Computed values

| Compound | System | Functional | Remark | Result |
|---|---|---|---|---|
| non-crystalline SiO₂ with 4.1 F atoms per square nanometre | ligand transfer F* + SiHCl(CH3)2 → H* + SiFCl(CH3)2, which hands H to a top Si atom (originally bonded to 3 O and 1 F), simulation cell with a 1.45 nm² cross-section parallel to the surface | HSE06-D3(BJ)//r²SCAN+rVV10 | r2SCAN+rVV10 missed its lab check on barriers; one patch of a glass that a learned potential made; the surface is metastable, as it has a lower form | activation barrier relative to the adsorbed state 1.88 eV; apparent activation barrier relative to the separated reactants 1.33 eV; reverse barrier from the adsorbed products 1.78 eV; largest cumulative energy rise from any state to a later one on the reaction and desorption pathway 1.88 eV |
| chlorinated m-HfO₂(-111), Cl areal density 9.2 × 10¹⁴ cm⁻² | ligand transfer Cl* + Htfac → tfac* + HCl (tfac = trifluoroacetylacetonate), which hands tfac to a top Hf atom (originally bonded to 4 O and 3 Cl), simulation cell with a 1.31 nm² cross-section parallel to the surface | RPBE//r²SCAN+rVV10 | r2SCAN+rVV10 missed its lab check on barriers; a higher saddle may lie on the way; a lower path may exist; includes the strain of a crowded layer | activation barrier relative to the adsorbed state 1.75 eV; apparent activation barrier relative to the separated reactants 2.03 eV; largest cumulative energy rise from any state to a later one on the reaction and desorption pathway 2.03 eV |
| Ge(100)-(2×1), with one F on each dimer atom | etch step (*Ge)GeF3 + H2O(g) → *GeH + GeF3(OH)(g) (H2O breaking the last Ge-Ge back bond; once the site has reacted with 2 F2), 1.28 nm² cell | rev-vdW-DF2//r²SCAN+rVV10 | r2SCAN+rVV10 missed its lab check on barriers; a barrierless path may exist; a higher saddle may lie on the way; other bonds change too; the saddle covers only a later part of the step | activation barrier relative to the adsorbed reactants 1.46 eV; transition state energy ETS referenced to the free reactants 0.58 eV |
| H-terminated Si(110) except at the reaction site | reaction SiH3CH3(g) → SiH2CH3* + H* (dissociative adsorption) at two top atoms that face each other across a trough (bare Si and bare Si), cell cross-section 1.25 nm² parallel to the surface | HSE06-D3(BJ)//r²SCAN+rVV10 | r2SCAN+rVV10 missed its lab check on barriers | activation barrier relative to the adsorbed state 0.06 eV; relative energy of the transition state (zero = separated reactants) -0.34 eV; backward reaction barrier 2.23 eV; overall barrier height, largest energy difference between any state and a later, higher one 0.06 eV |